compound; system; method; remark; forward reaction barrier from the adsorbed state [eV]; apparent barrier referenced to separated reactants [eV]; Eb,rev referenced to the adsorbed products [eV]; max(Ej − Ei) over all states i and later states j of the reaction path, including the desorbed state [eV]
α-cristobalite SiO2(101) with 4.9 single silanols per nm²; "reaction O-Fe(iPr-amd)* + H2S → O-Fe(SH)* + HiPr-amd (co-reactant's ligand exchange; following O-H* + Fe(iPr-amd)2 → O-Fe(iPr-amd)* + HiPr-amd; the grafted Fe is bonded to one O and one OH of the surface; iPr-amd = N,N'-diisopropylacetamidinato), 1.63 nm² cell"; HSE06-D3(BJ)//r2SCAN+rVV10; r2SCAN+rVV10 missed its lab check on barriers; 0.23; -0.40; 1.23; 1.91